{"formula": "tetragonal N5 Ti8", "sg": "P-4m2", "case": "(001) surface", "xc": "r2SCAN", "remark": "on the Ti2N side of (001), next to Ti", "kinetic barrier to dissociation of surface-bound H2 with the r2SCAN meta-GGA [eV]": 0.41, "Ea(H2(g) dissociative adsorption, r2SCAN) [eV]": 0.07, "r2SCAN dissociative adsorption energy of H2 (adjacent fragments) [eV]": -1.63, "H2 dissociation TS energy (r2SCAN) [eV]": 0.07}